Calculated properties

* cubic K$_{3}$Sb, point defect Sm$_{\mathrm{K}}$, Wyckoff position 8c at (0.25, 0.25, 0.25), growth conditions giving the defect its lowest formation energy: r²SCAN+rVV10 with HSE06 band edges (remark: further charges may be stable) formation energy with the Fermi level at midgap -0.09 eV
* monoclinic Cu$_{2}$HgS$_{2}$SiTe$_{2}$ (C2), point defect P$_{\mathrm{Si}}$, under the most favorable growth conditions for the defect: r²SCAN with HSE06 band edges (remark: further charges may be stable) formation energy with the Fermi level at midgap 1.56 eV
* monoclinic AuO$_{3}$Sb (C2/m), point defect O$_{\mathrm{i}}$, assuming phase equilibrium with the bulk decomposition products: r²SCAN with HSE06 band edges (remark: further charges may be stable; The perfect crystal gains by a distortion that a defect or a carrier set off in another calculation, so it is probably unstable at 0 K, and these numbers are for the undistorted form) formation energy with the Fermi level at midgap 1.86 eV
* α-GeTe, point defect La$_{\mathrm{Ge}}$, under the most favorable growth conditions for the defect: r²SCAN+rVV10 with HSE06 band edges (remark: further charges may be stable) formation energy with the Fermi level at midgap 1.67 eV
* trigonal CaMg$_{2}$N$_{2}$ (P-3m1), point defect N$_{\mathrm{i}}$, under the most favorable growth conditions for the defect: r²SCAN with HSE06 band edges formation energy with the Fermi level at midgap 3.25 eV
* triclinic C$_{12}$H$_{12}$CdCl$_{2}$N$_{2}$O$_{2}$ (P-1), point defect V$_{\mathrm{Cl}}$, assuming phase equilibrium with the bulk decomposition products: r²SCAN+rVV10 with HSE06 band edges (remark: further charges may be stable) formation energy with the Fermi level at midgap 0.31 eV
* tetragonal As$_{2}$BeGe (I-42d), point defect Ge$_{\mathrm{Be}}$, under the most favorable growth conditions for the defect: r²SCAN with HSE06 band edges (remark: further charges may be stable) formation energy with the Fermi level at midgap 1.32 eV
* monoclinic FeSSb (P2$_{1}$/c), point defect H$_{\mathrm{i}}$, under the most favorable growth conditions for the defect: r²SCAN with HSE06 band edges formation energy with the Fermi level at midgap 1.48 eV